Simulation summary

Within r2SCAN meta-GGA, an In atom (neighbours O at 2.06, 2.06, 2.11, 2.13 and 2.23 Å; H at 2.11 Å; nearest metal Zn at 3.11 Å; 2.11 Å from the defect) at interstitial H (charge 0; as H on metal; nearest metals In at 2.1 Å, In at 2.7 Å, In at 2.8 Å, Zn at 3.0 Å and In at 3.4 Å) in amorphous InGaZnO4 of low density (5.53 g/cm³) (remark: a learned potential made the glass; this form is never the stable one in HSE06) is found to have a local s spin magnetization inside the PAW sphere of -0.009 electrons, an atomic p spin population (PAW sphere) of -0.002 electrons and a net spin of d character in the atom's projector augmented-wave sphere of 0.011 electrons.

Within PBEsol on rescaled r2SCAN geometries, a single Cl atom inserted into amorphous Ta₂N (in one cell, at the most stable site, with nearby atoms Ta 2.40, Ta 2.63, Ta 2.81, Ta 2.83, Ta 2.87, Ta 2.89 Å away, without zero-point energy) (remark: not checked against measurements; a most stable site has a host atom moved to another place, and a lower one may have been missed; a learned potential made the glass) is found to have an absorption energy per atom at the most stable site relative to Cl₂ gas of -0.52 eV.

Within r2SCAN+rVV10, an isolated slab with 5 metal-atom layers built from bulk P42/nmc ZrO₂ in the (101) orientation (indexed with a = 3.6 Å, b = 3.6 Å, c = 5.2 Å, clean slab biaxially strained by +1.5%) (remark: the same calculation in HSE06 missed its lab check; it may have no barrier to the lower form; only metastable; the k-mesh can miss a band edge) is found to have a bulk-referenced ionization potential (average of the two surfaces) of 7.47 eV.

The band of the twist of NH2 bonded to Hf and Si (one mode per cell) at the reacting site after the step N-H* + Hf(NMe2)4 → N-Hf(NMe2)3* + HNMe2 on β-Si₃N₄(0001) functionalized with NH₂ at 6.0/nm² and NH at 6.0/nm² (1.5 nm² surface cell) was studied in rev-vdW-DF2 (remark: not checked against measurements; the product may have lower forms), where its infrared intensity per cell for polarization perpendicular to the surface equals 0.8 km/mol.

Within optB88-vdW//rev-vdW-DF2, the reaction AlH* → Al* + H* on Al-terminated θ-CuAl2(001) (remark: the same calculation in rev-vdW-DF2 missed its lab check) is found to have an activation energy (Ea) relative to the adsorbed reactant state of 0.43 eV.

Within r2SCAN + SOC, β-Sr₂GeN₂ (r2SCAN-relaxed structure, a < b < c) (remark: its Fermi surface is small, so slight doping could change this greatly) is found to have a ρλ along the a axis at constant λ of 167 ×10⁻¹⁶ Ω m², a ρλ along the b axis at constant λ of 1570 ×10⁻¹⁶ Ω m², a resistivity–mean free path product for transport along c, constant-λ approximation of 405 ×10⁻¹⁶ Ω m² and a ρ0λ from the directionally averaged conductivity in the constant-mean-free-path approximation of 330 ×10⁻¹⁶ Ω m².

an extra Ru atom in borophosphosilicate glass at a 3:2:14 ratio of B to P to Si (in charge state 0, mean value across supercells) was studied in HSE06 on r2SCAN geometries (remark: not checked against measurements; the glass is a bond-switching model), where its activation barrier for moving 10 Å from the ground-state site equals 1.87 eV.

one F atom replacing one O atom in amorphous In-Zn oxide (In:Zn atomic ratio 1:1) (Fermi level at the conduction-band minimum, relative to ½F₂ and ½O₂) was studied in HSE06 hybrid DFT (remark: a learned potential made the glass; not checked against measurements; the sites that gave a value needn't be typical; some sites trap no further electrons; some of its traps are shallow in r2SCAN, and may ionise in a larger cell), where its formation energy standard deviation among defect sites, charge -1 equals 1.16 eV.